DFT results

With r2SCAN+rVV10, we obtain for an F atom (bonded to 2 La of the surface) of reacted ClF3 (split into ClF (on La) and 2 × F (on La)) on bare h-La<sub>2</sub>O<sub>3</sub>(0001) (at a coverage of 0.83/nm²) (remark: other products may be lower) a shortest F(adsorbate)–La(surface) bond length of 2.47 Å, a longest F–La bond length to the surface of 2.49 Å and a height z (z = 0 at the top heavy atom of the adsorbate-free surface) of 0.9 Å.